- BiSbTe₃ (space group P2₁/m), two-dimensional structure, 1 layer: HSE06@PBE electron affinity (EA) 4.1 eV
- (100)-oriented Ti₇Rh surface (space group Immm), 7.7 Å film: GGA-PBEsol vacuum work function 3.5 eV
- V6Mo (space group C2/m): v2-sregTM D(E) averaged from about 0.2 eV below to about 0.2 eV above EF 1.481 states/eV per atom
- Mg2HfZn3 (space group P4/mmm), (101) surface, 12.0 Å film: rev-vdW-DF2 D(E) averaged from about 0.2 eV below to about 0.2 eV above EF 0.518 states/eV per atom
- CdZn5SeTe5 (space group P3m1), neutral Se-on-Te antisite (site 3 of 5), 36-atom cell, from the pure elements: SevenNet-0 (machine-learned potential) defect formation enthalpy ΔHf -0.3 eV
- (101)-oriented RhCo surface (space group P4/mmm), 10.5 Å film: HSE06 hybrid DFT (remark: doubtful: the run may have ended in a false, metastable or unconverged electronic or spin state) magnetic moment per atom 1.6 μB per atom
- InGa2P3 (space group C2), neutral In-on-Ga antisite (site 2 of 2), 36-atom cell, from the pure elements: r2SCAN meta-GGA defect formation enthalpy ΔHf 0.4 eV
- (100)-oriented Rh₂Pt surface (space group I4/mmm), 8.1 Å film: DFT-LDA D(E) averaged from about 0.2 eV below to about 0.2 eV above EF 1.877 states/eV per atom